Computed values

* Sb substituting for Si close to the interface of SiO2 with the polar 4H-SiC surfaces, SiO2 on carbon-face (000-1) 4H-SiC, site in the SiC 1.3 Å away from interface 2, with 4 nearest-neighbour C: HSE06 (remark: one site in one model; one charge is only metastable; this method missed its lab check) Fermi level above the 4H-SiC VBM at which charge states +1 and 0 have equal formation energy 3.73 eV, ε(+1/0) relative to the conduction band minimum of 4H-SiC, measured downward -0.59 eV, thermodynamic transition level ε(+1/0) relative to the valence band maximum of amorphous SiO2 6.09 eV, EC − Et (+1/0, a-SiO2) 1.38 eV